## Au3Cu7 (P-1, #2), V_Cu[0] defect (site 4 of 4), 30 atoms per supercell
vdW-DF-cx results
mean density of states in a window of roughly ±0.4 eV centred on EF: 0.281 states/eV per atom

## Ta6Mo5Co (Immm, #71)
HSE12 results
mean density of states in a window of roughly ±0.4 eV centred on EF: 0.441 states/eV per atom

## CsCuF3 (I4/mcm, #140)
r2SCAN results
mean density of states in a window of roughly ±0.4 eV centred on EF: 0.220 states/eV per atom

## Ti3IrPdIn3 (P-6, #174)
vdW-DF2 results
mean density of states in a window of roughly ±0.4 eV centred on EF: 0.804 states/eV per atom

## Mg2Rh6C (Fm-3m, #225), P_C defect, 1 out of 4
r2SCAN results
mean density of states in a window of roughly ±0.4 eV centred on EF: 0.750 states/eV per atom

## Y2GaSi2 (P4/mbm), neutral Si-on-Ga antisite, 30-atom cell
r2SCAN+SOC results
mean density of states in a window of roughly ±0.4 eV centred on EF: 0.348 states/eV per atom

## MgIrZn2O6 (R3, #146)
OFR2 results
mean density of states in a window of roughly ±0.4 eV centred on EF: 0.545 states/eV per atom

## Hf2NbSe2Te4 (P3m1, #156), V_Se[0] defect (site 1 of 2), 36 atoms per supercell
mBEEF results
mean density of states in a window of roughly ±0.4 eV centred on EF: 0.444 states/eV per atom